Simulation summary

compound & symmetry & method & remark & electron effective mass [m_e] \\
\hline
WAl$_{6}$O$_{12}$ & #148 & vdW-DF-cx & doubtful & 6.44 \\
MgSrS$_{2}$ & #123 & WC & - & 0.19 \\